When O diffusion along the coincidence interface of Cu(111) with Al-terminated wurtzite AlN(0001) (13:9 surface unit cells, twist angle 13.9°, in-plane strain in AlN of -2.2% and -2.2%) is calculated with DFT (r2SCAN) (remark: this method missed its lab check; an idealized interface), the O_i migration barrier, [1̄01] direction is 0.73 eV and the O_i migration barrier, [12̄1] direction is 0.73 eV.
When O diffusion along the Σ9 (111)/(-1-15)[1-10] asymmetric tilt grain boundary in fcc Cu is calculated with DFT (PBEsol) (remark: the same calculation in r2SCAN missed its lab check), the O_i migration barrier, [11̄0] direction is 0.20 eV and the O_i migration barrier, [112̄] direction is 1.53 eV.
We ran DFT (PBEsol) on interfacial diffusion of O along the N-terminated Ir(111)–TiN(111) coincidence boundary (16:13 surface unit cells, twist angle 13.9°, in-plane strain in TiN of 0.8% and 0.8%) (remark: the same calculation in r2SCAN missed its lab check; an idealized interface; metastable, as the host can rebuild around the defect; some host atoms leave their sites in the lowest form) and found that its O_i migration barrier, [1̄01] direction is 1.93 eV and its O_i migration barrier, [12̄1] direction is 1.93 eV.
When O diffusion along the coincidence interface of Rh(111) with β-Si₃N₄(0001) (25:3 surface unit cells, twist angle 30°, in-plane strain in Si₃N₄ of 2% and 2%) is calculated with RPBE (remark: the same calculation in r2SCAN missed its lab check; an idealized interface; metastable, as the host can rebuild around the defect), the O_i migration barrier, [1̄01] direction is 1.59 eV and the O_i migration barrier, [12̄1] direction is 1.59 eV.